Simulation summary

DFT (LDA) predicts that HfO₂, tetragonal, S.G. P42/nmc, 6.25% of cation sites occupied by Si (coherent with the (111) plane of the polar phase at +1% biaxial strain, in its own most stable orientation, one SQS supercell (Hf₃₀Si₂O₆₄)) (remark: the same calculation in r2SCAN+rVV10 missed its lab check; the tetragonal cell is distorted, and is tetragonal only on average) has a tr(ε^S)/3 (static, relative) of 31.6, a static ε_zz at fixed strain, z along the film normal and the fourfold axis at about 55° to z of 36.6, a lowest eigenvalue of the clamped static dielectric tensor of 21.1, an intermediate principal value of the clamped static dielectric tensor of 32.2 and a highest principal component of the static clamped-strain permittivity of 41.4.

r²SCAN+rVV10 predicts that Ga-doped monoclinic Hf₀.₅Zr₀.₅O₂ (P21/c) with Ga on 12.5% of cation sites and charge-compensating vacancies on 3.12% of O sites (coherent with the (001) plane of the polar phase at +2% biaxial strain, in its own most stable orientation, one SQS supercell (Hf₁₄Zr₁₄Ga₄O₆₂)) (remark: not checked against measurements) has a tr(ε^S)/3 (static, relative) of 18.0, an ε_zz(0) at fixed strain, z along the film normal, long and twofold axes perpendicular to z of 19.9, a tr(ε_∞)/3 of 4.59, a lowest eigenvalue of the clamped static dielectric tensor of 16.0, an intermediate principal value of the clamped static dielectric tensor of 18.0 and a highest principal component of the static clamped-strain permittivity of 20.0.

r²SCAN+rVV10 predicts that tetragonal (P42/nmc) Hf₀.₅Zr₀.₅O₂ doped with Ca on 3.12% of the cation sites, with compensating vacancies on 1.56% and uncompensated vacancies on 3.12% of the O sites (no applied stress, one SQS realization with cell contents Zr₁₆Hf₁₅CaO₆₁) (remark: this method missed its lab check; functionals disagree widely) has a tr(ε^S)/3 (static, relative) of 94.5, a lowest eigenvalue of the clamped static dielectric tensor of 20.1, an intermediate principal value of the clamped static dielectric tensor of 53.2 and a highest principal component of the static clamped-strain permittivity of 210.2.

r²SCAN+rVV10 gives the noncentrosymmetric orthorhombic Pca2₁ polymorph of HfO₂ ((111) film, equibiaxial strain -2% (tensile positive)) (remark: not checked against measurements) a tr(ε^S)/3 (static, relative) of 19.9, a through-thickness static dielectric constant at fixed strain of 21.3, a tr(ε_∞)/3 of 4.75, a static dielectric tensor component ε_11 at fixed strain, with 1 along the long axis a of 17.8, an ε_22^S (static) of 21.3 and a static dielectric tensor component ε_33 at fixed strain, with 3 along the polar axis c of 20.6.

DFT-r2SCAN predicts that Al- and Ta-codoped o-Hf₀.₅Zr₀.₅O₂ (Pca2₁), Al at 12.5% and Ta at 12.5% of the cation sublattice (no applied stress, one SQS realization with cell contents Hf₁₂Zr₁₂Al₄Ta₄O₆₄) (remark: the polar phase is strongly distorted) has a tr(ε^S)/3 (static, relative) of 30.9, a static dielectric tensor component ε_11 at fixed strain, with 1 along the long axis a of 19.5, an ε_22^S (static) of 35.5 and a static dielectric tensor component ε_33 at fixed strain, with 3 along the polar axis c of 37.7.

DFT (LDA) gives Al-doped monoclinic Hf₀.₅Zr₀.₅O₂ (P21/c) with Al on 6.25% of cation sites and charge-compensating vacancies on 1.56% of O sites (coherent with the (111) plane of the polar phase at +3% biaxial strain, in its own most stable orientation, one SQS supercell (Hf₁₅Zr₁₅Al₂O₆₃)) (remark: not checked against measurements) a tr(ε^S)/3 (static, relative) of 20.7, a strain-clamped static relative permittivity normal to the film, long axis at about 55° and twofold axis at about 55° to the normal, which lies in the obtuse angle of 19.0, a tr(ε_∞)/3 of 5.16, a lowest eigenvalue of the clamped static dielectric tensor of 16.8, an intermediate principal value of the clamped static dielectric tensor of 20.5 and a highest principal component of the static clamped-strain permittivity of 24.7.

DFT-r2SCAN predicts that Y- and Ta-codoped o-ZrO₂ (Pca2₁), Y at 6.25% and Ta at 6.25% of the cation sublattice (film orientation (001), -2% biaxial strain, Zr₂₈Y₂Ta₂O₆₄ simulation cell, one quasi-random structure) (remark: not checked against measurements) has a tr(ε^S)/3 (static, relative) of 24.3, a through-thickness static dielectric constant at fixed strain of 26.8, a tr(ε_∞)/3 of 5.03, a static dielectric tensor component ε_11 at fixed strain, with 1 along the long axis a of 20.9, an ε_22^S (static) of 25.4 and a static dielectric tensor component ε_33 at fixed strain, with 3 along the polar axis c of 26.8.

r²SCAN+rVV10 with PBEsol's Born charges and ε∞ predicts that perovskite (BaTiO₃)_8 containing 1 Ti-site Y and 1 O-site F (most favorable arrangement found, cell and ions relaxed, space group P1, pseudo-cubic axes with a ≤ b ≤ c, monodomain fixed-strain response at 0 K) (remark: this method missed its lab check; the cell is polar, so this may be a frozen ferroelectric's response) has an average static dielectric constant of 30.6, a static k-value in the a direction of 32.8, a static relative permittivity along the b axis of 28.3 and a static dielectric tensor component ε_cc of 30.7.

DFT-PBEsol gives TiO₂ (rutile) ((111) film at +0.5% biaxial strain, space group C2, the ideal rutile cell's axes a ≤ b, single domain at 0 K and fixed strain) (remark: the same calculation in r2SCAN+rVV10 missed its lab check; its symmetry isn't settled; undoped rutile TiO2 comes out much too soft) an average static dielectric constant of 435, a through-thickness static relative permittivity of 476, a static k-value in the a direction of 246, a static relative permittivity along the b axis of 246 and a static dielectric tensor component ε_cc of 810.

DFT (LDA) predicts that Ga-substituted polar orthorhombic Hf₀.₅Zr₀.₅O₂ with Ga on 6.25% of cation sites and 1.56% of the O sites vacant to compensate it (no applied stress, one SQS realization with cell contents Hf₁₅Zr₁₅Ga₂O₆₃) has a tr(ε^S)/3 (static, relative) of 24.8, a static dielectric tensor component ε_11 at fixed strain, with 1 along the long axis a of 20.5, an ε_22^S (static) of 25.5 and a static dielectric tensor component ε_33 at fixed strain, with 3 along the polar axis c of 28.5.

DFT-r2SCAN gives polar orthorhombic (Pca21) HfO2 with Sc on 6.25% of the cation sites and compensating vacancies on 1.56% of the O sites ((111) film at +1% biaxial strain, one quasi-random Hf30Sc2O63 cell) (remark: not checked against measurements) a tr(ε^S)/3 (static, relative) of 22.6, a through-thickness static dielectric constant at fixed strain of 21.5, a tr(ε_∞)/3 of 4.67, a static dielectric tensor component ε_11 at fixed strain, with 1 along the long axis a of 19.7, an ε_22^S (static) of 24.2 and a static dielectric tensor component ε_33 at fixed strain, with 3 along the polar axis c of 24.1.

DFT-PBEsol gives rutile-type TiO₂ with 2 substitutional La on the Ti sublattice and 1 vacancy on the O sublattice per 8-formula-unit cell (lowest-energy ordering identified, epitaxial (001) film strained biaxially by -2%, P1, parent rutile axes with a ≤ b, single-domain state at T = 0 K, strain held fixed) (remark: the same calculation in r2SCAN+rVV10 missed its lab check; the rutile cell is partly reconstructed; undoped rutile TiO2 comes out much too soft) an average static dielectric constant of 23.4, a through-thickness static relative permittivity of 27.4, a static k-value in the a direction of 21.1, a static relative permittivity along the b axis of 21.3 and a static dielectric tensor component ε_cc of 27.7.

r²SCAN+rVV10 with PBEsol's Born charges and ε∞ predicts that perovskite (SrTiO₃)_4 containing 1 Sr-site La and 1 Ti-site Al (lowest arrangement found, (001) film clamped to the lattice of SrVO3, space group P2, pseudocubic axes a ≤ b, single domain at 0 K and fixed strain) (remark: this method missed its lab check; for one orientation of the dopants; omits the quantum motion that keeps real SrTiO3 non-polar) has an average static dielectric constant of 83.4, a through-thickness static relative permittivity of 71.0, a static k-value in the a direction of 66.1, a static relative permittivity along the b axis of 113 and a static dielectric tensor component ε_cc of 71.0.

r²SCAN+rVV10 gives m-phase Hf₀.₅Zr₀.₅O₂ (P21/c), Ge dopant at 3.12% of cation sites, non-charge-compensated O vacancies at 1.56% of O sites (no applied stress, one SQS realization with cell contents Zr₁₆Hf₁₅GeO₆₃) (remark: not checked against measurements) a tr(ε^S)/3 (static, relative) of 18.5, a tr(ε_∞)/3 of 4.79, a lowest eigenvalue of the clamped static dielectric tensor of 15.5, an intermediate principal value of the clamped static dielectric tensor of 19.4 and a highest principal component of the static clamped-strain permittivity of 20.7.

r²SCAN+rVV10 predicts that baddeleyite-type (P21/c) Hf₀.₅Zr₀.₅O₂ with 4.69% of O sites left empty and no charge compensation of the vacancies (no applied stress, one SQS realization with cell contents Hf₁₆Zr₁₆O₆₁) (remark: not checked against measurements) has a tr(ε^S)/3 (static, relative) of 19.0, a tr(ε_∞)/3 of 5.43, a lowest eigenvalue of the clamped static dielectric tensor of 15.6, an intermediate principal value of the clamped static dielectric tensor of 19.6 and a highest principal component of the static clamped-strain permittivity of 21.9.

DFT-HSE06 gives ferroelectric ZrO₂ (space group Pca2_1) doped with yttrium at 12.5% of the cation sites in clusters of neighboring atoms and compensated by vacancies at 3.12% of the oxygen sites (unstrained Zr₂₈Y₄O₆₂ supercell) (remark: the polar phase is strongly distorted) a tr(ε^S)/3 (static, relative) of 27.8, a tr(ε_∞)/3 of 4.52, a static dielectric tensor component ε_11 at fixed strain, with 1 along the long axis a of 22.5, an ε_22^S (static) of 27.6 and a static dielectric tensor component ε_33 at fixed strain, with 3 along the polar axis c of 33.3.